r2SCAN+rVV10 gives a free-standing (010) slab of monoclinic (P21/c) ZrO$_2$ with 6 cation layers (2 HF adsorbed on each surface per 27 Å² cell) (remark: not checked against measurements) a surface energy per unit area (mean of both faces, relative to the crystal and free HF at 0 K) of -0.8 J/m², an energy with respect to the bulk monoclinic (P21/c) phase and isolated HF at 0 K of -236.2 meV per cation and a binding energy per adsorbed HF relative to the pristine film (negative for favorable binding) of -2.048 eV. HSE06 on r2SCAN+rVV10 geometries gives a T-phase (P42/nmc) Hf$_{0.5}$Zr$_{0.5}$O$_2$ (110) film with 6 layers of metal ions and vacuum on both sides (indexing basis (a, b, c) = (3.6, 3.6, 5.2) Å, interleaved Hf and Zr planes, ε$_∥$ = -3% (biaxial), both faces bare) (remark: not checked against measurements; it may have no barrier to the lower form; only metastable) a surface energy per unit area (mean of both faces, relative to the equally strained crystal) of 1.6 J/m², an excess energy over the strain-free bulk monoclinic polymorph (P21/c) of 620.0 meV per cation and an abs. face-to-face vacuum-level offset of 0.01 eV. LDA on r2SCAN+rVV10 geometries gives a T-phase (P42/nmc) HfO$_2$ (110) film with 6 layers of metal ions and vacuum on both sides (indices referred to a 3.6 × 3.6 × 5.2 Å cell, 1 O adsorbed as peroxide per 26 Å² surface cell on each side) (remark: not checked against measurements; it may have no barrier to the lower form; only metastable) a surface energy per unit area (mean of both faces, relative to the crystal and free O2 at 0 K) of 1.9 J/m², an energy with respect to the bulk monoclinic (P21/c) phase and isolated O$_2$ at 0 K of 628.7 meV per cation and an abs. face-to-face vacuum-level offset of 0.00 eV.